Co(0001) surface, no adsorbates or surface termination groups, reaction BH3 → BH2* + H* (dissociative adsorption), 0.84 nm² cell | r2SCAN+rVV10 | Bader charge of the reacting Co atom at the transition state: -0.02 e | Bader charge of the reacting B atom at the transition state: 0.91 e | Bader charge of the reacting H atom at the transition state: -0.27 e